| formula | symmetry | method | result |
|---|---|---|---|
| Hf12In3Bi | No. 123 | r2SCAN meta-GGA | Fermi-level density of states 0.62 per eV per atom |
| Ca2In3Ga | No. 25 | r2SCAN meta-GGA | wavelength of the reflectance dip 430 nm; dip reflectance 51 % |